| compound | space group | case | functional | remark | result |
|---|---|---|---|---|---|
| Ba2CaPd3O6 | Fmmm | La on Ca's site | r2SCAN with HSE06 band edges | further charges may be stable | no. of unpaired e⁻ (charge +1) 0.00; no. of unpaired e⁻ (charge 0) 1 |
| Cu0.125Ge0.875Se | Pnma | random solid solution | r2SCAN+rVV10 | The cell didn't keep the structure that is given, since its atoms moved up to 0.9 Å from their sites, so its values are those of a distorted form | mean Ge–Se bond distance in the given structure 2.55 Å; mean Cu–Se bond distance in the given structure 2.35 Å |
| rock-salt SrO | Fm-3m | N_O center | r2SCAN with HSE06 band edges | - | no. of unpaired e⁻ (charge +1) 2; no. of unpaired e⁻ (charge 0) 1; no. of unpaired e⁻ (charge -1) 0.00 |
| CrMnAs | P4/nmm | - | DFT-r2SCAN | - | volume per atom 16 Å^3/atom |
| cubic double perovskite Ba2MgWO6 | - | Al_Mg center | r2SCAN with HSE06 band edges | further charges may be stable | ZPL (h⁺ capture at q = 0) 3.78 eV; relaxation energy E_rel (hole capture, initial charge 0) 0.88 eV; ⟨ħω⟩ (h⁺ capture, initial q = 0) 78 meV; Huang–Rhys factor S (lower bound, hole capture, q = 0) 11.3; classical barrier height Eb for nonradiative h⁺ capture at q = 0 2.40 eV; free-to-bound emission peak (radiative hole capture, initial q = 0) 2.91 eV |
| BaHfN2 | P4/nmm | V_N center, site 2c at 0.25 0.25 0.68 | DD-RSH-CAM | further charges may be stable | double donor level (2+/1+) above Ev 1.13 eV; double donor level (2+/1+) below Ec 1.48 eV; donor level (1+/0) above Ev 2.61 eV; donor level (1+/0) below Ec 0.00 eV |
| Ca3AlN3 | P21/c | Li_Ca center, site 4e at 0.35 0.72 0.8 | r2SCAN with HSE06 band edges | further charges may be stable | no. of unpaired e⁻ (charge 0) 1; no. of unpaired e⁻ (charge -1) 0.00 |
| (010)-oriented ordered Cd0.5Zn0.5S surface | Pmc21 | top layer S, then Zn | DFT-r2SCAN | - | surface energy σ 0.5 J m⁻² |
| TmAu2 | I4/mmm | (110) surface, ending in TmAu2 over TmAu2 | DFT-r2SCAN | - | shift of the outer Tm atoms toward the vacuum, relative to the slab midplane 0.00 Å; shift of the outer Au atoms toward the vacuum, relative to the slab midplane -0.05 Å |
| α-SnS | Pnma | P_S center, in the growth that favours it most | r2SCAN+rVV10 with HSE06 band edges | - | defect formation enthalpy with the Fermi energy at midgap 0.30 eV |
| Ca3Ti2O7 | Cmc21 | V_Ti center | r2SCAN with HSE06 band edges | further charges may be stable | transition level (4+/2+) above Ev 1.17 eV; transition level (4+/2+) below Ec 2.89 eV; double donor level (2+/1+) above Ev 1.29 eV; double donor level (2+/1+) below Ec 2.77 eV; donor level (1+/0) above Ev 1.41 eV; donor level (1+/0) below Ec 2.65 eV |
| beta-Si3N4 | - | V_N center | PBE0 | - | transition level (3+/1+) above Ev 0.94 eV; donor level (1+/0) above Ev 3.23 eV; acceptor level (0/1-) above Ev 3.39 eV; double acceptor level (1-/2-) above Ev 5.44 eV; triple acceptor level (2-/3-) above Ev 5.81 eV |
| Bi3GaS6 | Cmc21 | S on Ga's site | r2SCAN+rVV10 with HSE06 band edges | - | PL FWHM (300 K, electron capture, initial charge 0) 0.32 eV |
| Ni3Rh3S8 | R-3m | dilute Fe impurity | DFT-r2SCAN | it replaces Ni | heat of solution ΔH_sol at the solubility limit 0.07 eV; misfit volume ΔV 8.1 Å³ per solute atom; impurity magnetic moment 3.1 μB |
| (102)-oriented famatinite-type Cu3AsSe4 surface | - | top layer Cu3AsSe4, then Cu3AsSe4 | DFT-r2SCAN | - | workfunction 5.4 eV |
| antifluorite Mg2C | - | Li_Mg center, in the growth that favours it most | r2SCAN with HSE06 band edges | - | formation energy at the VBM for charge state 0 1.26 eV; formation energy at the VBM for charge state -1 1.35 eV |
| (021)-oriented CdC10N2H8I2 surface | Cmmm | top layer 4 H, then C4I, from the bulk band edges | DFT-HSE06 | - | electron affinity 3.7 eV |
| 6H-perovskite Ba3ZnSb2O9 | - | Zn hopping between interstitial positions, ion charge: 2, path: the easiest that leads in all three directions | r2SCAN on a learned potential's paths | - | migration barrier Em for 3D percolation 0.75 eV |
| (10-1)-oriented ordered SrTe0.75S0.25 surface | P2/c | top layer Sr, then Sr2Te3S, from the bulk band edges | DFT-HSE06 | - | IP 4.8 eV |
| wurtzite GaN | P63mc | Cd on Ga's site next to Zn on Ga's site | DFT-HSE06 | shallow levels aren't counted | most positive stable net charge 0 e; most negative thermodynamically stable charge state -2 e |
| C14H8Cu2N6O | C2/c | V_N^0 center, site 8f at 0.13 0.18 0.13, N-rich | r2SCAN+rVV10 | - | unrelaxed formation energy E_f 5.09 eV; change in total magnetic moment 1 μB |
| β-B2O3 | Cmc21 | S_O center, site 4a at 0 0.25 0.93, in the growth that favours it most | r2SCAN with HSE06 band edges | - | formation energy at the VBM for charge state -4 33.85 eV |
| TaNiP | Pnma | - | DFT-r2SCAN | - | formation energy per atom -0.8 eV/atom |
| olivine-type Mg2SiS4 | - | F_S center, site 4c at 0.41 0.25 0.26, in the growth that favours it most | r2SCAN with HSE06 band edges | - | formation energy at the VBM for charge state +1 -0.78 eV; formation energy at the VBM for charge state 0 2.12 eV; formation energy at the VBM for charge state -1 4.68 eV |